Simulation summary

Q: What does r2SCAN on HSE06 geometries give for Si_i in 4H-SiC in P6_3mc (4H polytype, charge +1, spin 1/2, about C1 symmetry, nucleus: C with 4 Si at 1.82 to 1.89 Å, 3.71 Å from the atom with the most spin) (remark: this charge is never the stable one; probably depends on the cell's size; sensitive to the k-mesh; in a test radical the isotropic part was over 25% off the all-electron value)?
A: The isotropic ¹³C hyperfine coupling a is 43.7 MHz and the axial ¹³C hyperfine coupling b (A∥ = a + 2b) is 0.34 MHz.

Task: estimate the HSE result for Be_C-Mg_C in C in Fd-3m (charge 0, spin 1, about C3v symmetry, nucleus: C with 4 C at 1.53 to 1.54 Å, 2.39 Å from the atom with the most spin, mean of 6 alike).
Answer: isotropic ¹³C hyperfine coupling a 11.8 MHz, axial ¹³C hyperfine coupling b (A∥ = a + 2b) 2.34 MHz, net spin on the atom (in its Voronoi cell) 0.033 electrons, net s spin on the atom (in its PAW sphere) 0.004 electrons and net p spin on the atom (in its PAW sphere) 0.022 electrons